According to PBEsol ΔSCF on r2SCAN geometries, a W atom (bonded to 3 O at 2.15 to 2.49 Å and 8 W at 2.64 to 3.39 Å; 0.3 Å outside the electrode's outer plane) in a stack of W(110)/a-HfO2/W(110) stack with 6.2 extra O atoms per nm² (remark: atoms' shifts narrowly missed their lab check; one small model of the interface; the stack has a lower, rebuilt form) has a core-level W 4f7/2 binding energy (from the Fermi level, calibrated to one measured line) of 31.76 eV, a core-level W 4f binding-energy shift (relative to the mean line inside the electrode) of 0.63 eV, an initial-state part of the W 4f shift (relative to the mean line inside the electrode) of 0.79 eV and a final-state (screening) part of the W 4f shift (relative to the mean line inside the electrode) of -0.16 eV.